Compound; Theory; Intra-adsorbate Co–N bond length [angstrom]; Maximum C–N bond distance in the adsorbate [angstrom]; Intra-adsorbate C–C bond length [angstrom]; Maximum Co–Cl bond distance in the adsorbate [angstrom]
Co(CH3N(CH2)CH2CH2N(CH3)CH3)Cl2 adsorbed on Co/Si-terminated CoSi(100); rev-vdW-DF2; 2.30; 1.51; 1.52; 2.42